When H diffusion along the coincidence interface of Mo(001) with TiN(001) (8:9 lattice match, 45° rotation, strains of -0.7% and -0.7% in TiN) is calculated with DFT (r2SCAN) (remark: this method missed its lab check; an idealized interface), the excess energy of H on a substitutional site over the most favorable H configuration there is 0.27 eV and the excess energy of H on an interstitial site over the most favorable H configuration there is 0.00 eV.
We ran DFT (PBEsol) on H diffusion along the Σ17 (410)[001] symmetric tilt grain boundary in fcc Cu (remark: the same calculation in r2SCAN missed its lab check) and found that its excess energy of H on a substitutional site over the most favorable H configuration there is 0.43 eV and its excess energy of H on an interstitial site over the most favorable H configuration there is 0.00 eV.
When H diffusion along the coincidence interface of Ru(0001) with N-terminated WC-type TaN(0001) (16:13 lattice match, 13.9° rotation, strains of 2.2% and 2.2% in TaN) is calculated with DFT (PBEsol) (remark: the same calculation in r2SCAN missed its lab check; an idealized interface), the excess energy of H on a substitutional site over the most favorable H configuration there is 0.27 eV and the excess energy of H on an interstitial site over the most favorable H configuration there is 0.00 eV.
We ran DFT (r2SCAN) on H diffusion along the coincidence interface of Al(111) with Ti-terminated TiN(111) (matched at 13:12 surface cells, rotated by 16.1°, TiN strained by -1.7% and -1.7%) (remark: this method missed its lab check; an idealized interface) and found that its excess energy of H on a substitutional site over the most favorable H configuration there is 0.57 eV and its excess energy of H on an interstitial site over the most favorable H configuration there is 0.00 eV.
When H diffusion along the Σ5 (001) twist grain boundary in fcc Ir is calculated with RPBE (remark: the same calculation in r2SCAN missed its lab check), the excess energy of H on a substitutional site over the most favorable H configuration there is 0.72 eV and the excess energy of H on an interstitial site over the most favorable H configuration there is 0.00 eV.